Task: estimate the DFT (r2SCAN) result for C_Si at the coincidence-site interface between C54 TiSi<sub>2</sub>(001) and wz-AlN(000-1) terminated by N (substituting on the most compressed Si site, one solute atom per 0.79 nm², matched at 4:9 surface cells, rotated by 0.1°, AlN strained by 2.5% and 1.9%, with a the shortest axis and c the longest) (remark: not checked against measurements; an idealized interface, with no sites tried inside the AlN; a lower, rearranged form isn't counted).
Answer: segregation energy from its most stable form, off the lattice sites beside an empty Si site, in bulk TiSi2 (negative if bound) -0.78 eV